At the r2SCAN+rVV10 level, a Pca2_1 Hf₀.₅Zr₀.₅O₂ (111) slab in vacuum (6 cation layers) (polar along c, Hf and Zr ordered in alternate layers, positive face carrying 1 extra OH⁻ and negative face 1 extra H⁺ per 45 Å²) (remark: not checked against measurements) shows an average bond length of OH coordinated to 2 cations on the positively polarized surface of 2.27 Å and an average net Bader charge of 2-fold cation-coordinated OH at the positive polar surface of -0.69 e.

According to r2SCAN+rVV10, a Pca2_1 ZrO₂ (111) slab in vacuum (8 cation layers) (polar axis along c, 4 H₂O adsorbed on each surface and 1 H⁺ transferred from the positive to the negative surface per 46 Å² cell) (remark: not checked against measurements) has an average bond length of OH coordinated to 2 cations on the positively polarized surface of 2.28 Å, an average net Bader charge of 2-fold cation-coordinated OH at the positive polar surface of -0.71 e, an average bond length of OH coordinated to 3 cations on the positively polarized surface of 2.29 Å, an average net Bader charge of 3-fold cation-coordinated OH at the positive polar surface of -0.69 e, an average length of the bond from H₂O to its 1 coordinating metal ion at the positive polar termination of 2.36 Å and an average Bader charge qB of H₂O attached to 1 cation on the positively polarised face of 0.01 e.

At the r2SCAN+rVV10 level, an M-phase (P21/c) HfO₂ (111) film with 8 layers of metal ions and vacuum on both sides (4 H₂O adsorbed on each surface per 49 Å² cell) (remark: not checked against measurements) shows an average bond length of surface OH bridging 2 metal atoms of 2.14 Å, an average Bader charge per surface OH group with 2 cation neighbors of -0.69 e, a ⟨dM–H₂O⟩ for 1-coordinate surface H₂O of 2.37 Å and a net Bader charge averaged over surface H₂O units each bonded to 1 metal ion of 0.02 e.